r²SCAN predicts that Ga2 S3 (space group I4$_{1}$md) has a lowest optical phonon at the zone centre (negative if imaginary) of 72.56 cm⁻¹.